Simulation summary

L21 Fe2GaV
functional: PBEsol
density of states N(E) averaged over approximately EF ± 0.4 eV: 0.438 states/eV per atom
maximum phonon frequency at Γ (simulation cell): 318.3 cm-1

Ba1 Co1 Mn1 P2 [I-4m2]
functional: rev-vdW-DF2
density of states N(E) averaged over approximately EF ± 0.4 eV: 0.632 states/eV per atom

N6 Ta2 Ti1 V3 [P3m1], on the lattice of TiTa2Nb3N6
functional: optB88-vdW
density of states N(E) averaged over approximately EF ± 0.4 eV: 0.362 states/eV per atom
spin polarization near the Fermi level: -9.81 %
largest atomic spin magnetic moment: 0.505 Bohr magnetons

Co3 Ni1 Pd2 Pt6 [P-1]
functional: r2SCAN
density of states N(E) averaged over approximately EF ± 0.4 eV: 0.712 states/eV per atom
spin polarization near the Fermi level: -38.94 %
maximum phonon frequency at Γ (simulation cell): 235.7 cm-1
largest atomic spin magnetic moment: 2.219 Bohr magnetons

Li2HfZnIn2 [I4mm]
functional: HISS
density of states N(E) averaged over approximately EF ± 0.4 eV: 0.282 states/eV per atom
formation energy referenced to the P4/mmm phases of Li2HfZn3 and Li2HfIn3: -10.07 meV/atom

Fe2 La2 Ru1 Si6 Y1 [C2/m]
functional: HSE06
density of states N(E) averaged over approximately EF ± 0.4 eV: 0.527 states/eV per atom
maximum phonon frequency at Γ (simulation cell): 427.6 cm-1
formation energy referenced to the C2/m phases of La2YFe3Si6 and La2YRu3Si6: 1.834 meV/atom

MgPtCu2 [P4/mmm]
functional: r2SCAN+SOC
density of states N(E) averaged over approximately EF ± 0.4 eV: 0.214 states/eV per atom

Co1 Mn1 Ni10 [C2/m]
functional: SOGGA
density of states N(E) averaged over approximately EF ± 0.4 eV: 1.268 states/eV per atom
spin polarization near the Fermi level: -45.48 %
largest atomic spin magnetic moment: 3.045 Bohr magnetons

Ni5 Sn1 [Cmmm]
functional: PBEsol
density of states N(E) averaged over approximately EF ± 0.4 eV: 1.370 states/eV per atom
spin polarization near the Fermi level: -14.20 %
maximum phonon frequency at Γ (simulation cell): 289.8 cm-1
largest atomic spin magnetic moment: 0.161 Bohr magnetons

Au1 In1 [P4/nmm]
functional: PBEsol
density of states N(E) averaged over approximately EF ± 0.4 eV: 0.294 states/eV per atom
maximum phonon frequency at Γ (simulation cell): 168.0 cm-1

Mo1 O4 Y1 [C2/c]
functional: LDA
density of states N(E) averaged over approximately EF ± 0.4 eV: 0.407 states/eV per atom
spin polarization near the Fermi level: 44.17 %
largest atomic spin magnetic moment: 0.685 Bohr magnetons

Nb2 Pt1 S8 Ti1 [P3m1], +2.4% biaxial strain in the (0001) plane
functional: rVV10
density of states N(E) averaged over approximately EF ± 0.4 eV: 0.479 states/eV per atom
E_strained − E_unstrained: 11.97 meV/atom
avg. in-plane stress (+ = tension): 3.835 GPa

La4 O8 Pt3 [I4/mmm], on the lattice of La4Ni3O8
functional: PBEsol
density of states N(E) averaged over approximately EF ± 0.4 eV: 0.222 states/eV per atom

La2 Ni1 Pt1 Si2 [Pc]
functional: PBEsol
density of states N(E) averaged over approximately EF ± 0.4 eV: 0.731 states/eV per atom
arithmetic mean of the Voigt and Reuss shear moduli: 35.85 GPa
Young's modulus (Voigt–Reuss–Hill average): 96.95 GPa
maximum phonon frequency at Γ (simulation cell): 336.8 cm-1
formation energy referenced to the I41md phases of LaNiSi and LaPtSi: 0.418 meV/atom
Poisson's ratio (Voigt–Reuss–Hill average): 0.352

WV3S8 [P-6m2], on the lattice of WMo3S8
functional: r2SCAN
density of states N(E) averaged over approximately EF ± 0.4 eV: 0.200 states/eV per atom
spin polarization near the Fermi level: -54.48 %
largest atomic spin magnetic moment: 0.960 Bohr magnetons

germanium diarsenide (GeAs2) [Pa-3]
functional: WC
density of states N(E) averaged over approximately EF ± 0.4 eV: 0.363 states/eV per atom

As1 La6 P3 Se2 [C2]
functional: rev-vdW-DF2
density of states N(E) averaged over approximately EF ± 0.4 eV: 0.359 states/eV per atom

Au1 Mo1 Se4 [P2/m]
functional: r2SCAN
density of states N(E) averaged over approximately EF ± 0.4 eV: 0.469 states/eV per atom
maximum phonon frequency at Γ (simulation cell): 259.6 cm-1

Ag1 Al3 Au1 Sr1 [P6_3/mmc]
functional: HSE06
density of states N(E) averaged over approximately EF ± 0.4 eV: 0.251 states/eV per atom
arithmetic mean of the Voigt and Reuss shear moduli: 47.84 GPa
Young's modulus (Voigt–Reuss–Hill average): 119.2 GPa
maximum phonon frequency at Γ (simulation cell): 359.5 cm-1
formation energy referenced to the P6/mmm phases of SrAg2Al3 and SrAu2Al3: 0.124 meV/atom
Poisson's ratio (Voigt–Reuss–Hill average): 0.246

In1 Lu2 O6 Sn3 [C2/m]
functional: r2SCAN
density of states N(E) averaged over approximately EF ± 0.4 eV: 0.124 states/eV per atom
arithmetic mean of the Voigt and Reuss shear moduli: 50.00 GPa
Young's modulus (Voigt–Reuss–Hill average): 131.3 GPa
Poisson's ratio (Voigt–Reuss–Hill average): 0.314
aggregate compressional wave velocity VP: 4.867 km s⁻¹
vt (polycrystal): 2.537 km s⁻¹

Ag8 Sc1 Zr1 [P4/m]
functional: MS0
density of states N(E) averaged over approximately EF ± 0.4 eV: 0.247 states/eV per atom
formation energy referenced to the I4/m phases of ZrAg4 and ScAg4: -9.290 meV/atom

Al3 Ni2 V1 [P4/mmm]
functional: HSE06
density of states N(E) averaged over approximately EF ± 0.4 eV: 0.325 states/eV per atom

Mn3 V2 [Fmmm]
functional: PBEsol
density of states N(E) averaged over approximately EF ± 0.4 eV: 1.097 states/eV per atom

Al2 Cu1 Hf1 [C2/m]
functional: HSE06
density of states N(E) averaged over approximately EF ± 0.4 eV: 0.284 states/eV per atom

Al1 Au1 Pd4 [P-1]
functional: optB88-vdW
density of states N(E) averaged over approximately EF ± 0.4 eV: 0.600 states/eV per atom

ordered AlTe0.5Se0.5 [C2]
functional: PBEsol
density of states N(E) averaged over approximately EF ± 0.4 eV: 0.399 states/eV per atom
maximum phonon frequency at Γ (simulation cell): 297.3 cm-1
formation energy referenced to the Fm-3m phases of AlTe and AlSe: 17.36 meV/atom

C2 Sc1 Y3 [R-3m]
functional: HSE12s
density of states N(E) averaged over approximately EF ± 0.4 eV: 0.550 states/eV per atom
arithmetic mean of the Voigt and Reuss shear moduli: 38.83 GPa
Young's modulus (Voigt–Reuss–Hill average): 98.85 GPa
single-crystal elastic constant C11: 179.0 GPa
single-crystal elastic constant C12: 49.73 GPa
single-crystal elastic constant C13: 23.63 GPa

Zr2Ag [Immm]
functional: MS-PBEl
density of states N(E) averaged over approximately EF ± 0.4 eV: 0.704 states/eV per atom

F3 Nb1 Rb1 [Pm-3m]
functional: r2SCAN
remark: doubtful: a missing or small moment may come from starting with too little spin, or none
density of states N(E) averaged over approximately EF ± 0.4 eV: 0.967 states/eV per atom

titanium monoaluminide (TiAl) [Pmma]
functional: TM
density of states N(E) averaged over approximately EF ± 0.4 eV: 0.924 states/eV per atom

ordered NiSn0.5Ge1.5 [Pn-3m]
functional: LDA
remark: doubtful
density of states N(E) averaged over approximately EF ± 0.4 eV: 0.346 states/eV per atom

Ba2 Bi1 Sn1 [P4/mmm]
functional: HSE06
density of states N(E) averaged over approximately EF ± 0.4 eV: 0.432 states/eV per atom
maximum phonon frequency at Γ (simulation cell): 122.8 cm-1